compound, case, theory, remark, result
cluster of 3 bismuth atoms on an octahedrally coordinated (1T) SnS2 monolayer, "lowest-energy isomer identified, without surface reaction", rev-vdW-DF2, the same calculation in r2SCAN+rVV10 missed its lab check, Eb/n relative to isolated gas-phase atoms (positive = bound) 2.26 eV
a 6-atom Ta cluster on α-cristobalite SiO2(101) with 2.4 OSiMe3 and 2.4 OH per nm², "lowest form found, unreacted with the surface", HSE06+D3(BJ)//r²SCAN+rVV10, the same calculation in r2SCAN+rVV10 missed its lab check; may include a change of the surface itself; an atom lies within the surface; rests on an intact structure that is metastable against reacting with the surface, Eb/n relative to isolated gas-phase atoms (positive = bound) 4.94 eV; energy required to break up into separate 4- and 2-atom clusters on the surface 6.76 eV
Ni_4 cluster on 1L-MoTe2, "lowest-energy isomer identified, without surface reaction", HSE06+D3(BJ)//r²SCAN+rVV10, the same calculation in r2SCAN+rVV10 missed its lab check; an atom lies within the surface; rests on an intact structure that is metastable against reacting with the surface; the flat form isn't level, Eb/n relative to isolated gas-phase atoms (positive = bound) 2.88 eV; energy required to break up into separate 2- and 2-atom clusters on the surface 0.59 eV